With v2-sregTM, we obtain for a neutral Sc vacancy (V_Sc) (next to 1 C and 2 N) in monoclinic Sc4CN (P2/m, monoclinic) (24-atom cell) an electronic density of states near the Fermi level (within about 0.4 eV) of 0.741 states/eV per atom. Calculations on cubic Ir2Lu2O7 (Fd-3m, cubic) with r²SCAN yield an electronic density of states near the Fermi level (within about 0.4 eV) of 0.437 states/eV per atom.